LiMg$_6$ScO$_8$ in P4/mmm, tetragonal; r2SCAN; net magnetic moment μ: 0.0 μB per atom
Ti3Ni7 in C2/m; r2SCAN; net magnetic moment μ: 0.0 μB per atom
KY$_2$CuS$_4$ in Cmcm, orthorhombic; r2SCAN; net magnetic moment μ: 0.0 μB per atom
MgSnN2 in Pna21; r2SCAN+rVV10; net magnetic moment μ: 0.0 μB per atom
K$_2$MoF$_5$ in C2/c, monoclinic; r2SCAN+rVV10; net magnetic moment μ: 0.0 μB per atom
Ca$_3$NCl$_3$ in I4$_1$32, cubic; r2SCAN; net magnetic moment μ: 0.0 μB per atom
Nb$_7$Ga$_{24}$Bi in P4/mmm, tetragonal; r2SCAN; net magnetic moment μ: 0.0 μB per atom
ScMoO4 in C2/m; r2SCAN0; net magnetic moment μ: 0.0 μB per atom